Task: estimate the DFT (PBEsol) result for the band of the Si-O stretch of OH bonded to Si (mixed with the bend of OH bonded to Si; motion of the slab's own bonds; the lower in wavenumber of 2 such; 2 modes per cell) at the reacting site before the step O-SiMe3* + AlMe2(OiPr) → O-AlMe(OiPr)* + SiMe4 (earlier: SiMe3(NMe2) binds at O-H and loses NMe2 as HNMe2) on α-cristobalite SiO2(101) with 4.9 single silanols per nm² (1.6 nm² cell).
Answer: mean bond distance of the stretching bonds 1.640 Å